First-principles data

r2SCAN predicts that Ag2Co5 [I4/mmm] (remark: doubtful: it relaxed to a cell whose proportions differ from the given one's by over 8%) has a density of states within about 0.2 eV of the Fermi energy of 0.709 states/eV per atom, a spin polarization near EF of -64.15 %, a Hill-averaged shear modulus GH of 61.57 GPa, a Young's modulus E in the Hill approximation of 162.8 GPa, a C11 of 226.9 GPa and a C12 of 96.80 GPa.
WC predicts that orthorhombic Rh₅Pt [Cmmm] has a density of states within about 0.2 eV of the Fermi energy of 1.458 states/eV per atom.
PBEsol+SOC gives monoclinic Co₃NCl₂I [Pm] a density of states within about 0.2 eV of the Fermi energy of 0.781 states/eV per atom, a maximum site-projected spin moment of 1.558 μB and a max. abs. orbital moment on a single atom of 0.101 μB.
PBEsol predicts that monoclinic InSb [P2₁/m] (remark: doubtful) has a density of states within about 0.2 eV of the Fermi energy of 0.420 states/eV per atom.
PBEsol gives orthorhombic Sc₂Ni₂Si [Immm] a density of states within about 0.2 eV of the Fermi energy of 0.801 states/eV per atom, a Hill-averaged shear modulus GH of 47.72 GPa, a Young's modulus E in the Hill approximation of 127.8 GPa, a directionally averaged bare plasma frequency of 4.274 eV, a mean ρ0 × λ over crystal directions of 10.42 10⁻¹⁶ Ω m² and a ν_VRH of 0.339.
PBEsol predicts that FeSi2 [P4/mmm] (-0.8% biaxial strain in the (001) plane) has a density of states within about 0.2 eV of the Fermi energy of 0.389 states/eV per atom, an average band velocity magnitude at EF of 2.603 10⁵ m/s, an elastic strain energy of 2.025 meV atom⁻¹ and a mean in-plane stress σ∥ (positive = tensile) of -3.326 GPa.
r2SCAN gives tetragonal Sc₂PtAg [P4/mmm] (remark: doubtful) a density of states within about 0.2 eV of the Fermi energy of 0.624 states/eV per atom and an average band velocity magnitude at EF of 5.720 10⁵ m/s.
vdW-DF2 gives tetragonal BaPt₂Ga₂ [I4/mmm] a density of states within about 0.2 eV of the Fermi energy of 0.535 states/eV per atom.
HSE06 gives hexagonal LaAuSn [P6₃mc] (ε_biax = +1% in the (0001) plane) (remark: doubtful: the average over energy may be far from the value at the Fermi level itself, and can even change the other way) a density of states within about 0.2 eV of the Fermi energy of 0.188 states/eV per atom.
HSE06 predicts that PdTe2 [P-3m1] (+2% uniaxial strain along [11-20], other dimensions held) has a density of states within about 0.2 eV of the Fermi energy of 0.381 states/eV per atom, an average band velocity magnitude at EF of 6.909 10⁵ m/s, an elastic strain energy of 4.022 meV atom⁻¹ and a σ_uniaxial (tensile > 0) of 2.565 GPa.
revTPSS predicts that hexagonal CaYB₄ [P6/mmm] (at the lattice parameters of CaScB₄) has a density of states within about 0.2 eV of the Fermi energy of 0.267 states/eV per atom.
rVV10 predicts that hexagonal TiMoS₂Te₂ [P6̄m2] has a density of states within about 0.2 eV of the Fermi energy of 0.728 states/eV per atom, a spin polarization near EF of 30.56 %, a Hill-averaged shear modulus GH of 19.91 GPa, a Young's modulus E in the Hill approximation of 52.14 GPa, a C11 of 112.9 GPa and a C12 of 40.02 GPa.